Computed values

Rb2K3NaF6 [C2] was studied in hybrid DFT (HSE06), where its highest zone-centre vibration of the computed cell equals 325.8 cm⁻¹. Cd2ZnSe2Te [I-4m2] was studied in hybrid DFT (HSE06), where its highest zone-centre vibration of the computed cell equals 191.4 cm⁻¹. HgZnCd2SSe3 [Cm, monoclinic] was studied in hybrid DFT (HSE06), where its highest zone-centre vibration of the computed cell equals 286.5 cm⁻¹ and its energy of mixing from HgZn3SSe3 and HgCd3SSe3 in the Cm structure equals 2.715 meV/atom. Within PET-OMat-S (machine-learned potential), ordered Mg0.5Cd0.5Se [Cm, monoclinic] is found to have a highest zone-centre vibration of the computed cell of 280.4 cm⁻¹ and an energy of mixing from CdSe and MgSe in the F-43m structure of 0.930 meV/atom. Within DFT (PBEsol), Sn6S3TeSe2 [Cm, monoclinic] is found to have a highest zone-centre vibration of the computed cell of 174.6 cm⁻¹ and an energy of mixing from Sn2STe and Sn2SSe in the Cm structure of 6.450 meV/atom. FeHCl6 [C2/m, monoclinic] (at a pressure of 2 GPa) was studied in r2SCAN+rVV10, where its highest zone-centre vibration of the computed cell equals 998.6 cm⁻¹. Cd2HgIn3Sb3S3 [Cm, monoclinic] was studied in DFT (r2SCAN), where its highest zone-centre vibration of the computed cell equals 280.1 cm⁻¹ and its energy of mixing from CdInSbS and HgInSbS in the R3m structure equals -2.123 meV/atom. Within rev-vdW-DF2, Hf2Ge2SeS [P4mm, tetragonal] is found to have a highest zone-centre vibration of the computed cell of 264.6 cm⁻¹. Cd2HfO4 [Cmmm, orthorhombic] was studied in DFT (r2SCAN), where its highest zone-centre vibration of the computed cell equals 692.5 cm⁻¹. Within hybrid DFT (HSE06), Au2CdSiS4 [I-42m, tetragonal] is found to have a highest zone-centre vibration of the computed cell of 493.5 cm⁻¹. ordered Sn0.25Si0.5Ge0.25 [Cm, monoclinic] was studied in DFT (PBEsol), where its highest zone-centre vibration of the computed cell equals 456.5 cm⁻¹ and its energy of mixing from SnSi3 and SnGe3 in the Cm structure equals 9.501 meV/atom. Within DFT (r2SCAN), NaAlSeS [C2, monoclinic] is found to have a highest zone-centre vibration of the computed cell of 487.8 cm⁻¹ and an energy of mixing from NaAlSe2 and NaAlS2 in the C2/c structure of 5.828 meV/atom. Within r2SCAN+D3(BJ), HfZr2GeO8 [I-42m, tetragonal] is found to have a highest zone-centre vibration of the computed cell of 771.6 cm⁻¹ and an energy of mixing from Zr3GeO8 and Hf3GeO8 in the I-42m structure of -0.998 meV/atom. Hf2Nb2PdIn [Pm, monoclinic] was studied in PET-OMat-S (machine-learned potential), where its highest zone-centre vibration of the computed cell equals 202.5 cm⁻¹. Within DFT (r2SCAN), ordered Ba2Sb0.5P0.5 [Cmcm, orthorhombic] is found to have a highest zone-centre vibration of the computed cell of 174.8 cm⁻¹. FrCdI3 [Pm-3m, cubic] was studied in DFT (PBEsol), where its highest zone-centre vibration of the computed cell equals 112.1 cm⁻¹, its Poisson's ratio (Hill average) equals 0.300, its longitudinal speed of sound in a polycrystal equals 2.542 km/s, its transverse speed of sound in a polycrystal equals 1.358 km/s and its elastic Debye temperature equals 130.8 K. Within DFT (r2SCAN), AlGa3GeSb2Te [Cm, monoclinic] is found to have a highest zone-centre vibration of the computed cell of 349.4 cm⁻¹ and an energy of mixing from Ga4GeSb2Te and Al4GeSb2Te in the I-42m structure of 1.542 meV/atom. Within DFT (PBEsol), lithium zinc chloride [P-42m, tetragonal] (remark: doubtful: two programs disagree under PBEsol) is found to have a highest zone-centre vibration of the computed cell of 364.0 cm⁻¹. Within DFT (r2SCAN), CsNaMgO2 [C2/c, monoclinic] is found to have a highest zone-centre vibration of the computed cell of 545.2 cm⁻¹. CuAgIn2Se4 [I-4, tetragonal] was studied in SOGGA, where its highest zone-centre vibration of the computed cell equals 212.3 cm⁻¹. Within PET-OMat-S (machine-learned potential), Ni3Sb [Pm-3m, cubic] is found to have a highest zone-centre vibration of the computed cell of 243.6 cm⁻¹. Within DFT (r2SCAN), Ba3Cd2Sb4 [C2/m, monoclinic] is found to have a highest zone-centre vibration of the computed cell of 176.6 cm⁻¹. Within DFT (r2SCAN), TiSn3O8 [C222, orthorhombic] is found to have a highest zone-centre vibration of the computed cell of 789.4 cm⁻¹ and an energy of mixing from TiO2 and SnO2 in the I41/amd structure of 17.18 meV/atom. K2ZrClI3Br2 [Cm] was studied in hybrid DFT (HSE06) (remark: doubtful: this method may have relaxed the cell to another structure than the given one), where its highest zone-centre vibration of the computed cell equals 293.0 cm⁻¹.